Computed values

- amorphous oxide of In and Ga in the atomic ratio 1:2, O atom (bonded to 2 Ga; 1.63 Å from the defect) at interstitial H (charge +1; as a hydroxyl; nearest metals Ga at 2.2 Å, Ga at 2.4 Å, Ga at 2.7 Å, Ga at 2.7 Å and Ga at 2.8 Å): HSE06 on r²SCAN geometries (remark: such values missed their lab check; a learned potential made the glass; includes a lasting rearrangement of the glass) quadrupole coupling C_Q of ¹⁷O -5.63 MHz
- amorphous oxide of In and Ga in the atomic ratio 1:5, O atom (bonded to 3 Ga; 2.72 Å from the defect) at an O vacancy holding one H (charge +1; as H on metal; the missing O was bonded to 3 Ga; nearest metals Ga at 1.8 Å, Ga at 2.0 Å, Ga at 2.1 Å, Ga at 3.1 Å and Ga at 3.6 Å): r2SCAN meta-GGA (remark: such values missed their lab check; a learned potential made the glass) quadrupole coupling C_Q of ¹⁷O 4.97 MHz, field-gradient asymmetry η 0.45
- amorphous oxide of In and Zn in the atomic ratio 1:2, O atom (bonded to 2 In and 2 Zn; to 2 In and 3 Zn without the defect; 2.66 Å from the defect) at an O vacancy holding one H (charge +1; as H on metal; the missing O was bonded to 1 In and 3 Zn; nearest metals Zn at 1.7 Å, Zn at 2.0 Å, Zn at 2.3 Å, In at 2.8 Å and In at 3.1 Å): HSE06 on r²SCAN geometries (remark: such values missed their lab check; a learned potential made the glass; includes a lasting rearrangement of the glass) quadrupole coupling C_Q of ¹⁷O 3.09 MHz
- amorphous oxide of Ga and Zn in the atomic ratio 1:2, O atom (bonded to 1 Ga and 3 Zn; 3.09 Å from the defect) at an O vacancy holding one H (charge +1; as H on metal; the missing O was bonded to 4 Zn; nearest metals Zn at 1.7 Å, Zn at 1.9 Å, Zn at 2.1 Å, Zn at 2.4 Å and Zn at 3.4 Å): HSE06 on r²SCAN geometries (remark: such values missed their lab check; a learned potential made the glass) quadrupole coupling C_Q of ¹⁷O 2.23 MHz
- amorphous In-Ga-Zn-O (In:Ga:Zn = 4:1:1), O atom (bonded to 3 In and 1 Zn; 3.30 Å from the defect) at interstitial H (charge -1; as a hydroxyl; nearest metals Zn at 2.4 Å, In at 2.7 Å, In at 3.1 Å, Ga at 3.1 Å and Ga at 3.2 Å): LAK on r²SCAN geometries (remark: such values missed their lab check; a learned potential made the glass; it may ionize in a larger cell; metals trap two of the electrons, and in HSE06 such forms are almost never as stable as charge +1; includes a lasting rearrangement of the glass) quadrupole coupling C_Q of ¹⁷O 2.21 MHz
- amorphous oxide of Ga and Zn in the atomic ratio 5:1, O atom (bonded to 2 Ga and 1 Zn at 1.87 to 1.99 Å) (the lower in coupling of 2 such), no defects, quench #7: r²SCAN with semicore states (remark: such values missed their lab check; a learned potential made the glass) quadrupole coupling C_Q of ¹⁷O -4.02 MHz
- amorphous oxide of In and Zn in the atomic ratio 2:1, O atom (bonded to 3 In and 1 Zn; to 2 In and 1 Zn without the defect; 3.54 Å from the defect) at interstitial H (charge +1; as a hydroxyl; nearest metals Zn at 2.3 Å, Zn at 2.4 Å, In at 2.7 Å, Zn at 2.9 Å and In at 2.9 Å): LAK on r²SCAN geometries (remark: such values missed their lab check; a learned potential made the glass) quadrupole coupling C_Q of ¹⁷O -1.07 MHz
- amorphous In-Ga-Zn-O (In:Ga:Zn = 2:3:1), O atom (bonded to 2 In and 1 Ga; 2.88 Å from the defect) at interstitial H (charge -1; as H on metal; nearest metals In at 1.8 Å, In at 2.1 Å, Ga at 2.7 Å, Ga at 2.8 Å and In at 3.2 Å): HSE06 on r²SCAN geometries (remark: such values missed their lab check; a learned potential made the glass; the structure isn't a minimum in HSE06; usually not the lowest form at this charge; includes a lasting rearrangement of the glass) quadrupole coupling C_Q of ¹⁷O 4.99 MHz
- amorphous oxide of In and Zn in the atomic ratio 5:1, O atom (bonded to 3 In and 1 Zn; 3.64 Å from the defect) at an O vacancy holding one H (charge +1; as H on metal; the missing O was bonded to 3 In; nearest metals In at 2.0 Å, In at 2.3 Å, In at 2.3 Å, Zn at 3.0 Å and In at 3.4 Å): r2SCAN meta-GGA (remark: such values missed their lab check; a learned potential made the glass) quadrupole coupling C_Q of ¹⁷O 2.45 MHz, field-gradient asymmetry η 0.78
- amorphous In-Ga-Zn-O (In:Ga:Zn = 2:1:3), O atom (bonded to 2 In and 2 Zn; 3.49 Å from the defect) at interstitial H (charge -1; as a hydroxyl; nearest metals Zn at 2.4 Å, Ga at 2.4 Å, In at 2.6 Å, In at 2.8 Å and Zn at 3.0 Å): LAK on r²SCAN geometries (remark: such values missed their lab check; a learned potential made the glass; metals trap two of the electrons, and in HSE06 such forms are almost never as stable as charge +1) quadrupole coupling C_Q of ¹⁷O 1.78 MHz
- amorphous In-Ga-Zn-O (In:Ga:Zn = 1:1:4), O atom (bonded to 1 In and 3 Zn; 3.42 Å from the defect) at interstitial H (charge -1; as a hydroxyl; nearest metals Zn at 2.5 Å, Zn at 2.5 Å, In at 2.7 Å, Zn at 2.7 Å and Zn at 2.8 Å): r2SCAN meta-GGA (remark: such values missed their lab check; a learned potential made the glass; metals trap two of the electrons, and in HSE06 such forms are almost never as stable as charge +1; includes a lasting rearrangement of the glass) quadrupole coupling C_Q of ¹⁷O -1.56 MHz, field-gradient asymmetry η 0.68
- amorphous oxide of Ga and Zn in the atomic ratio 1:1, O atom (bonded to 1 Ga and 2 Zn; 3.55 Å from the defect) at an O vacancy (charge +2; the missing O was bonded to 2 Ga and 1 Zn; nearest metals Ga at 2.0 Å, Ga at 2.1 Å, Zn at 2.5 Å, Ga at 3.3 Å and Ga at 3.4 Å): HSE06 on r²SCAN geometries (remark: such values missed their lab check; a learned potential made the glass) quadrupole coupling C_Q of ¹⁷O 5.17 MHz
- amorphous In-Ga-Zn-O (In:Ga:Zn = 5:1:6), O atom (bonded to 1 In, 1 Ga and 1 Zn; to 1 In, 1 Ga and 2 Zn without the defect; 2.72 Å from the defect) at an O vacancy holding two H (charge 0; as two H on metals; the missing O was bonded to 4 Zn; nearest metals Zn at 1.9 Å, Zn at 1.9 Å, Zn at 1.9 Å, Zn at 2.2 Å and Ga at 3.5 Å): HSE06 on r²SCAN geometries (remark: such values missed their lab check; a learned potential made the glass) quadrupole coupling C_Q of ¹⁷O 4.87 MHz
- amorphous oxide of In and Ga in the atomic ratio 1:1, O atom (bonded to 3 Ga; 2.76 Å from the defect) at interstitial H (charge -1; as H on metal; nearest metals In at 1.8 Å, In at 2.1 Å, In at 3.1 Å, Ga at 3.3 Å and Ga at 3.3 Å): LAK on r²SCAN geometries (remark: such values missed their lab check; a learned potential made the glass; usually not the lowest form at this charge; includes a lasting rearrangement of the glass) quadrupole coupling C_Q of ¹⁷O 5.63 MHz
- amorphous In-Ga-Zn-O (In:Ga:Zn = 1:1:2), O atom (bonded to 4 Zn; 3.78 Å from the defect) at an O vacancy holding one H (charge +1; as H on metal; the missing O was bonded to 2 Ga and 1 Zn; nearest metals Ga at 1.8 Å, Zn at 2.2 Å, Ga at 2.9 Å, Zn at 3.1 Å and Zn at 3.2 Å): LAK on r²SCAN geometries (remark: such values missed their lab check; a learned potential made the glass; includes a lasting rearrangement of the glass) quadrupole coupling C_Q of ¹⁷O -2.32 MHz
- amorphous InGaZnO4 generated with a cooling rate of 3 K/ps, O atom (bonded to 3 In at 2.06 to 2.13 Å), no defects, quench #6: r²SCAN with semicore states (remark: such values missed their lab check; a learned potential made the glass) quadrupole coupling C_Q of ¹⁷O 4.56 MHz